DFT results

Formula & Space group & System & Method & Result \\
\hline
PdSnS & P213 & - & r2SCAN+rVV10 & volume 19.3 Å³ per atom \\
MgIrSb & F$\bar{4}$3m, No. 216 & - & r²SCAN & least plasma energy over polarisations 6.51 eV; share of sunlight that a flat surface absorbs 35 %; plasmonic quality −ε1/ε2 at 633 nm 0.23; reflectance at 633 nm 45 %; transmittance of daylight through a film 10 nm thick 39 %; contrast of the reflectance between polarisations at 633 nm 0 points \\
Th$_3$Si$_3$BH$_2$ & P$\bar{6}$2m, No. 189 & - & r²SCAN & net moment 0.00 μB per atom \\
Ti$_3$Te & Pm$\bar{3}$n, No. 223 & - & r2SCAN+rVV10 & volume 17.3 Å³ per atom \\
SrZnSi & P$\bar{6}$m2, No. 187 & - & GGA-PBEsol & net moment 0.00 μB per atom \\
B3 MgS & - & - & r2SCAN+rVV10 & largest coupling of a longitudinal thickness vibration 2.5 %; largest longitudinal piezoelectric strain coefficient 6.0 pC/N; largest longitudinal piezoelectric stress coefficient 0.38 C/m²; largest longitudinal piezoelectric voltage coefficient 102.8 mV m/N; hydrostatic piezoelectric coefficient 0.0 pC/N; largest piezoelectric shear coefficient 10.4 pC/N \\
Na$_2$SrZnSb$_2$ & Pmc2$_1$, No. 26 & - & r2SCAN+rVV10 & lowest optical vibration at Γ 54 cm⁻¹; highest vibration at Γ, with the longitudinal shift 215 cm⁻¹; mean frequency of the polar vibrations 97 cm⁻¹ \\
tetragonal ZrOS & P4/nmm, No. 129 & - & r2SCAN with independent particles and r2SCAN's gap, where absorption reaches 1 per μm & photon energy at which absorption reaches 1 per μm 2.02 eV \\
ZrIBr & C2/m, No. 12 & - & r2SCAN+rVV10 & electron mass in the lightest direction 0.42 mₑ; density-of-states mass of the electrons 5.06 mₑ; electrons' distance to the next band at their edge 0.95 eV; electrons' least distance to the next band, among the states near their edge 0.66 eV; hole mass in the lightest direction 0.76 mₑ; hole mass in the heaviest direction 1.40 mₑ \\
KSn2I4Br & I4/mcm & - & r2SCAN+rVV10 & hole mass in the heaviest direction 1.86 mₑ; holes' distance to the next band at their edge 0.41 eV; electrons' least distance to the next band, among the states near their edge 0.11 eV; holes' least distance to the next band, among the states near their edge 0.03 eV \\
rutile GeO2 & P42/mnm & carriers: electrons & a model fitted to full electron-phonon transport (PBEsol, on bands fitted to HSE06's) & best power factor with electrons, as a mean over directions, by a model fitted to full matrix elements 6.0 μW/(cm K²) \\
BaAgCu$_3$Se$_3$ & Cmcm, No. 63 & - & TASK & calculated band gap 0.95 eV \\